DFT results

SevenNet-l3i5 (machine-learned potential) run on Na3AgS2 [Ibam], -0.5% biaxial strain in the (001) plane finished: energy relative to the unstrained structure = 0.169 meV/atom, mean in-plane normal stress in the tension-positive convention = -0.229 GPa
PBE run on La2WMoN6 [Pmm2], +2.4% uniaxial strain along [010] finished: average transverse strain = -1.634 %
rev-vdW-DF2 run on ordered W0.5Mo0.5Te2 [C2/m, no. 12], uniaxial [001] strain of +1.6% finished: distance from molybdenum to the furthest atom in its first coordination sphere = 2.747 Å, average transverse strain = -0.322 %
PBEsol run on KNaNb2O6 (NKN) [R3m, no. 160] (remark: doubtful) finished: hole conductivity effective mass (directional harmonic mean) = 1.564 m₀
MACE-MPA-0 (machine-learned potential) run on ordered Ge1.5Si1.5N4 [Cc, no. 9] (remark: without LO-TO splitting) finished: highest optical phonon frequency at Γ = 924 1/cm
TPSS run on MgCr6Al2GaAs3 [P-6m2], +1% biaxial strain in the (0001) plane finished: calculated energy gap = 0.00 eV
HSE06@PBE run on AgTaO3 (silver tantalate) [Pm-3m, no. 221] finished: calculated energy gap = 3.38 eV
HSE06+D3(BJ) run on cuprite (red copper oxide), +3% strain along the [111] axis, no transverse cell relaxation finished: calculated energy gap = 1.98 eV [lab value: unstrained Cu2O (Pn-3m): band gap = 2.16 eV]
PBEsol run on 3C-SiC [F-43m], +1% biaxial strain in the (111) plane finished: minimum optical phonon frequency ω_min at the Γ point (imaginary modes negative) = 766.0 1/cm
LDA run on Nb2CN [R-3m, no. 166], +2.4% biaxial strain parallel to (0001) finished: volume = 10.9 A^3/atom
r2SCAN run on Hf2WSiO8 [R3m] (remark: doubtful: a missing or small moment may come from starting with too little spin, or none) finished: near-Fermi-level density of states (DOS, window half-width ≈ 0.4 eV) = 0.367 states/eV per atom
revPBE run on BVC2 [R3m] (remark: doubtful: it includes the strain energy of another functional's geometry) finished: formation energy per atom = 0.37 eV/atom